Simulation summary

nickel germanide, (100)-oriented slab, about 8 Å thick by PBEsol → calculated band gap 0.00 eV
Y2ScNbO7 (Cm, #8) by PBE → volume 16.1 Å³/atom
HfNi3 (P63/mmc), (0001) surface, 10.7 Å film by PBE (remark: doubtful) → density of states within about 0.2 eV of the Fermi level 0.454 states/eV per atom
LiCrPBr (P3m1), S substituting for Br, 1 in 9 by PBE (remark: doubtful: it includes the strain energy of another functional's geometry) → substitution energy 0.25 eV